Simulation summary

DFT-r2SCAN run on Ag5Si2S7 (Cc) finished: computed band gap Eg = 0.0 eV